[r2SCAN meta-GGA] bixbyite-type vanadium trioxide: formation energy from the elements = -2.65 eV atom⁻¹; vs measured: V2O3 (R-3c): formation enthalpy = -290 kcal/mol, or -2.52 eV/atom (298 K)
[r2SCAN meta-GGA] rhombohedral Pa2SiSe (space group R-3m, no. 166): formation energy from the elements = -0.95 eV atom⁻¹